Calculated properties

Compound  Symmetry  Case  Method  Remark  Result
CH<sub>4</sub> on the bare copper (110) surface  -  coverage 0.93 per nm², intact  vdW-DF2  the same calculation in r2SCAN+rVV10 missed its lab check  energy of adsorption, negative when adsorption is favorable -0.12 eV
(0001) face of alpha-phase Al<sub>2</sub>O<sub>3</sub>, hydroxylated to 5.1 terminally bound and 5.1 bridge-bonded OH per nm²  -  Cl atom (bonded to Al of the surface; accepting an H bond from O) of reacted SiH2Cl2 (split into ClH3OSi (with OH from the slab, with no bond to the surface) and Cl (on Al)), coverage 0.73 per nm²  HSE06 ΔSCF on r2SCAN+rVV10 geometries  not checked against measurements; other products may be lower  Cl 2p3/2 binding energy minus that of Cl bonded to Si in gaseous SiH<sub>2</sub>Cl<sub>2</sub> -1.85 eV
BN  F-43m  B on N's site, charge +1, spin 1/2, about Cs symmetry, nucleus: N with 4 B at 1.54 to 1.59 Å, 2.39 Å from the atom with the most spin  PBEsol on HSE06 geometries  the ground state is unsure  isotropic ¹⁴N hfcc 6.67 MHz; axial part b of the ¹⁴N hyperfine interaction (A∥ = a<sub>iso</sub> + 2b) 2.87 MHz; quadrupolar coupling constant C<sub>Q</sub> for nitrogen-14 0.68 MHz; Voronoi atomic spin population ρ 0.044 electrons
2H-molybdenum ditelluride  -  tin on the molybdenum site (Sn<sub>Mo</sub>)  G0W0 from r2SCAN + r2SCAN+rVV10 relaxation energies  a charge may not be stable; not converged with the cell's size; not checked against measurements  trap level E<sub>t</sub> − E<sub>v</sub> (2-/-) 0.82 eV
Si-O bond rupture in the Si(CF<sub>3</sub>)(OH)<sub>2</sub>-OSiH<sub>3</sub> model cluster by water in aqueous solution, representing a low-k film or a silane monolayer  -  3 further explicit waters, in pure water, associative path  ωB97M-V/C-PCM//B3LYP-D4  this method missed its lab check  Gibbs energy ΔG of the post-reactive complex relative to the reactants at infinite separation (25 °C) 22.7 kJ mol⁻¹
bare W(110) slab  -  O atom (in C4H10O2P; bonded to P, and to W of the surface; accepting an H bond from O) of reacted BuPO3H2 (split into C4H10O2P (on W) and OH (on W)), coverage 0.67 per nm²  r2SCAN+rVV10  other products may be lower  d_O-P 1.58 Å; O–W bond length to the surface 2.12 Å; acceptor···H separation in the H bond accepted from O–H 1.87 Å; height z (z = 0 at the top heavy atom of the adsorbate-free surface) 2.2 Å
Si<sub>4</sub>O<sub>5</sub>N<sub>2</sub> on (001)-oriented Si  -  Si atom (bonded to 1 F at 1.58 Å, 2 O at 1.64 to 1.66 Å and 1 N at 1.76 Å; bonded to the added F; 2.5 Å into the amorphous Si4O5N2 from the interface) at an O vacancy with added 2 F (charge 0; 1.5 Å into the amorphous Si4O5N2 from the interface) in a stack  r2SCAN ΔSCF on HSE06 geometries  atoms' shifts narrowly missed their lab check; one small model of the interface; the frozen core made Si's shifts 12% too large in test molecules; includes this model's interface dipole  Si 2p core-level shift relative to the mean binding energy inside defect-free Si 4.43 eV
Σ = 5 [001] symmetric tilt boundary on (310) in face-centered cubic Ir  -  pulled along its normal at 0 K with the lateral lattice held, 44-site bicrystal 3.9 Å across at its narrowest with boundaries 14 Å apart, 450 eV cutoff, strain counted from the clean bicrystal's length, tension positive  GGA-PBEsol  not fully relaxed  normal stress σ at a strain of 10.5% 24.4 GPa; normal stress σ at a strain of 12% 24.7 GPa
Si on Ga's site with added H near the interface of Al2O3 on GaN(0001)  -  6.1 Å into the GaN from interface 1, the Ga face, (0001), of GaN against Al2O3  HSE  one site in one model; the passivant doesn't stay bonded at the defect; not checked against measurements  defect passivation energy with a reservoir of H<sub>2</sub> molecules and a mid-gap Fermi level in GaN (negative for an exothermic reaction) 1.13 eV
gaseous W(CO)3(N2)  -  name: tricarbonyl(dinitrogen)tungsten  binary-encounter-Bethe (BEB) theory on G0W0 levels//ωB97X-D3(BJ)  not checked against measurements  maximum total electron ionization cross section σ<sub>max</sub> 19.1 Å²; E(σ<sub>max</sub>) for electron-impact ionization 81 eV
wurtzite aluminum nitride  P6<sub>3</sub>mc  beryllium–carbon defect pair (Be<sub>Al</sub>–C<sub>N</sub>), charge 0, atom: Be with 3 N at 1.72 Å, part of the defect  r2SCAN ΔSCF  such values missed their lab check, which had only other elements; functionals differ on Be's initial-state shifts  Be 1s initial-state CLS vs. Be_Al (q = -1) 0.67 eV; final-state relaxation contribution to the Be 1s BE shift (reference: Be on the Al sublattice at charge -1) 0.25 eV
non-crystalline In–Ga–Zn oxide with [In]:[Ga]:[Zn] = 10:1:1  -  O atom (bonded to 2 In, 1 Ga and 1 Zn; 3.87 Å from the defect) at interstitial H (charge -1; as a hydroxyl; nearest metals In at 2.4 Å, In at 2.7 Å, In at 2.8 Å, Ga at 2.9 Å and In at 3.4 Å)  LAK on r2SCAN geometries  such values missed their lab check; a learned potential made the glass; the structure isn't a minimum in HSE06; it may ionize in a larger cell; metals trap two of the electrons, and in HSE06 such forms are almost never as stable as charge +1; includes a lasting rearrangement of the glass  ¹⁷O quadrupole coupling C_Q (eQV_zz/h) -1.47 MHz
α-cristobalite SiO<sub>2</sub>(101) surface with 4.9 single silanol groups per nm²  -  band of the Hf-Cl stretch of Cl bonded to Hf (one mode per cell) at the reacting site after the step O-HfCl3* + H → O-HfCl2* + HCl (earlier: HfCl4 binds at O-H and loses Cl as HCl), 1.6 nm² cell  r2SCAN+rVV10  such values missed their lab check in r2SCAN+rVV10; the product may have lower forms; less sure, as it couples to atoms that were held  harmonic frequency 324 1/cm; harmonic vibrational frequency upon H-to-D isotopic substitution 323 1/cm
*CH<sub>2</sub>CH → *CH<sub>2</sub> + *CH on the Al-terminated (10-11) facet of Ni<sub>2</sub>Al<sub>3</sub>  -  -  r2SCAN+rVV10//rev-vdW-DF2  not checked against measurements  reaction energy with each species adsorbed separately -1.31 eV
non-crystalline In-Zn oxide of metal composition In:Zn = 1:3  -  Zn atom (bonded to 4 O; 3.42 Å from the defect) at an O vacancy (charge 0; the missing O was bonded to 1 In and 3 Zn; nearest metals Zn at 1.8 Å, Zn at 1.9 Å, In at 2.2 Å, Zn at 2.8 Å and Zn at 3.4 Å)  r²SCAN  not checked against measurements; a learned potential made the glass; with the core hole its sign may differ  initial-state Zn 1s core-level binding energy shift relative to the Zn average in the defect-free film -0.05 eV; ΔE<sub>B</sub>(Zn 1s, initial state) with respect to the same site in the defect-free cell 0.03 eV
rhombohedral bismuth(III) telluride  R-3m  oxygen on the tellurium site (O<sub>Te</sub>), on the 6c site with 3 Bi + 2 Te neighbours at a mean 3.36 Å  HSE  spin-orbit coupling matters here, and is left out; a charge may not be stable; this method missed its lab check  trap level E<sub>t</sub> − E<sub>v</sub> (0/2+) 0.00 eV; trap depth E<sub>c</sub> − E<sub>t</sub> (0/2+) 0.86 eV